According to ωB97M-V//ωB97X-D3(BJ), gaseous MoO(OH) (name: hydroxooxomolybdenum) (remark: the doublet is spin-contaminated, so the true gap may differ much) has an electronic energy of the doublet relative to the quartet of 0.49 eV.

At the B2GP-PLYP-D3(BJ)//ωB97X-D3(BJ) level, gaseous Ru(CO)⁺ (quartet, cation of: carbonylruthenium) (remark: the doublet is spin-contaminated, so the true gap may differ much) shows an electronic energy of the doublet relative to the quartet of 0.53 eV.

According to PBE0-D3(BJ)//ωB97X-D3(BJ), gaseous WCp(NO)⁻ (quartet, anion of: (cyclopentadienyl)(nitrosyl)tungsten) has an electronic energy of the doublet relative to the quartet of 0.26 eV.

According to ωB97M-V//ωB97X-D3(BJ), gaseous IrCp(OH2)⁻ (quartet, in loosely held pieces, anion of: aqua(cyclopentadienyl)iridium) has an electronic energy of the doublet relative to the quartet of 0.26 eV.

At the ωB97M-V//ωB97X-D3(BJ) level, gaseous WF2⁻ (quartet, anion of: tungsten difluoride) (remark: the doublet is spin-contaminated, so the true gap may differ much; a ground state's spin is unsure) shows an electronic energy of the doublet relative to the quartet of 0.25 eV.

According to ωB97M-V//ωB97X-D3(BJ), gaseous MoCpH⁺ (quartet, cation of: (cyclopentadienyl)hydridomolybdenum) has an electronic energy of the doublet relative to the quartet of 0.18 eV.

According to PBE0-D3(BJ)//ωB97X-D3(BJ), gaseous PdOBr (name: bromooxopalladium) (remark: the doublet is spin-contaminated, so the true gap may differ much) has an electronic energy of the doublet relative to the quartet of 0.27 eV.

At the ωB97M-V//ωB97X-D3(BJ) level, gaseous MoCl2(NCMe)2⁺ (quartet, cation of: bis(acetonitrile)dichloromolybdenum) shows an electronic energy of the doublet relative to the quartet of 0.32 eV.

According to r²SCAN-D4//ωB97X-D3(BJ), gaseous PdO⁺ (quartet, cation of: palladium monoxide) (remark: the doublet is spin-contaminated, so the true gap may differ much) has an electronic energy of the doublet relative to the quartet of 0.41 eV.

According to B2GP-PLYP-D3(BJ)//ωB97X-D3(BJ), gaseous WCl2Br (name: bromodichlorotungsten) (remark: the doublet is spin-contaminated, so the true gap may differ much) has an electronic energy of the doublet relative to the quartet of 0.52 eV.

At the B2GP-PLYP-D3(BJ)//ωB97X-D3(BJ) level, gaseous NbMe⁺ (quartet, cation of: methylniobium) (remark: the doublet is spin-contaminated, so the true gap may differ much) shows an electronic energy of the doublet relative to the quartet of 0.57 eV.

According to r²SCAN-D4//ωB97X-D3(BJ), gaseous WCl2(OH) (name: dichloro(hydroxo)tungsten) (remark: the doublet is spin-contaminated, so the true gap may differ much) has an electronic energy of the doublet relative to the quartet of 0.33 eV.

At the r²SCAN-D4//ωB97X-D3(BJ) level, gaseous Mo(O)HCl⁺ (quartet, rearranged, cation of: chlorohydridooxomolybdenum) shows an electronic energy of the doublet relative to the quartet of 0.30 eV.

At the r²SCAN-D4//ωB97X-D3(BJ) level, gaseous NiFCl⁺ (quartet, cation of: chlorofluoronickel) (remark: the doublet is spin-contaminated, so the true gap may differ much; a ground state's spin is unsure) shows an electronic energy of the doublet relative to the quartet of 0.42 eV.

At the ωB97M-V//ωB97X-D3(BJ) level, gaseous Ru(OMe) (name: methoxoruthenium) (remark: the doublet is spin-contaminated, so the true gap may differ much) shows an electronic energy of the doublet relative to the quartet of 0.50 eV.

At the B2GP-PLYP-D3(BJ)//ωB97X-D3(BJ) level, gaseous Mn(CO)3 (name: tricarbonylmanganese) (remark: the doublet is spin-contaminated, so the true gap may differ much; spin-contaminated) shows an electronic energy of the doublet relative to the quartet of 0.50 eV.